[PBEsol] CrWCN in P3m1: near-Fermi-level density of states (DOS, window half-width ≈ 0.2 eV) = 0.517 states/eV per atom, Fermi velocity averaged over the Fermi surface = 3.560 10⁵ m/s, G_H = 252.1 GPa, VRH-averaged elastic modulus E = 619.4 GPa, elastic tensor component C11 = 713.0 GPa, elastic tensor component C12 = 190.9 GPa
[HSE06] SrIrIn2 in #63: near-Fermi-level density of states (DOS, window half-width ≈ 0.2 eV) = 0.418 states/eV per atom
[LDA] Sn3Ge2Si in #8: near-Fermi-level density of states (DOS, window half-width ≈ 0.2 eV) = 0.026 states/eV per atom
[HSE12s] LaRhGa, (10-10) film, ~12 Å thick, indexed on the ordered crystal's axes: near-Fermi-level density of states (DOS, window half-width ≈ 0.2 eV) = 0.621 states/eV per atom
[HISS] Ru2Ni2Cu3(11-20) surface in #160, t_film = 3.9 Å: near-Fermi-level density of states (DOS, window half-width ≈ 0.2 eV) = 0.264 states/eV per atom, spin polarisation in the vicinity of the Fermi level = -11.19 %
[LDA] V2WSi2 in #127: near-Fermi-level density of states (DOS, window half-width ≈ 0.2 eV) = 0.832 states/eV per atom
[HSE06] TiAg2(10-11) surface in #191, t_film = 6.7 Å: near-Fermi-level density of states (DOS, window half-width ≈ 0.2 eV) = 0.668 states/eV per atom
[HSE06] Ag2In3 in #12: near-Fermi-level density of states (DOS, window half-width ≈ 0.2 eV) = 0.320 states/eV per atom